Simulation summary

We ran DFT (LDA) on RbKZn2As2 [P-3m1] and found that its average volume per atom is 25.7 Å³/atom. We ran DFT-r2SCAN on ordered Cs2Se0.5Te0.5 [P4/mmm] and found that its calculated band-gap energy is 2.10 eV. We ran HSE12s on VMoC [I-42d] and found that its near-Fermi-level density of states (DOS, window half-width ≈ 0.4 eV) is 0.516 states/eV per atom. We ran DFT-r2SCAN on Lu2N [I41/amd] and found that its calculated band-gap energy is 0.00 eV. When IrTlTe2 [P-3m1] (in the KIrTe2 lattice) is calculated with HISS, the near-Fermi-level density of states (DOS, window half-width ≈ 0.2 eV) is 0.117 states/eV per atom. We ran optPBE-vdW on SnCuZr [P-6m2] and found that its near-Fermi-level density of states (DOS, window half-width ≈ 0.2 eV) is 0.440 states/eV per atom and its energy relative to the P63mc phase is 42.56 meV/atom. When ordered Sc2Se1.5Te1.5 [Cm] is calculated with rVV10, the hole effective mass (harmonic mean over directions) is 0.320 mₑ. We ran AK13 on Pb2TeI2 [R-3m] and found that its hole effective mass (harmonic mean over directions) is 0.486 mₑ. When IrNaRb2O6 [Fm-3m] is calculated with mBJ, the strong-absorption onset (α = 10 μm⁻¹) is 1.754 eV, the reflectivity R(λ = 589 nm) is 52.05 %, the refractive index n (λ = 589 nm) is 4.075, the extinction coefficient κ (λ = 589 nm) is 2.870, the refractive index n (λ = 193 nm) is 2.216 and the extinction coefficient κ (λ = 193 nm) is 0.107. When K2PdSe2 [Cmc21] is calculated with MS-B86bl (remark: doubtful), the hole effective mass (harmonic mean over directions) is 1.539 mₑ. When ZnAs [Pbca] (pressurized to 12 GPa) is calculated with DFT-PBEsol (remark: doubtful), the calculated lowest direct band-gap energy E_dir is 1.030 eV. We ran DFT-HSE06 on ordered Cd0.8Zn0.2Se [I-4m2] and found that its D_calc is 5.445 g/cc, its mean nearest-neighbor separation is 2.608 Å, its unit-cell parameter a is 4.269 Å, its c-axis lattice parameter is 30.45 Å and its mean bond length between the Se site and its 4 nearest neighbours is 2.623 Å. When ordered Mo0.75W0.25C [Cm] is calculated with DFT-PBEsol, the vL (polycrystal) is 5.755 km s⁻¹, the transverse elastic wave velocity in the polycrystal is 2.915 km s⁻¹ and the Debye temperature (elastic) is 439.5 K. We ran M06-SX on GeCu [P6_3/mmc] and found that its calculated band-gap energy is 0.00 eV. We ran DFT-HSE06 on Y2CaTe3 [P-3m1] and found that its E_form is -1.63 eV/atom. When CaCdSn2O6 [Imm2] is calculated with SevenNet-0+D3(BJ) (machine-learned potential), the lowest zone-centre optic mode frequency (negative when imaginary) is 46.76 1/cm.